DFT results

crystal  symmetry  system  theory  total magnetic moment per atom [μ_B/atom]
PdNi2  C2/c  -0.8% biaxial strain in the (010) plane  PW91  0.5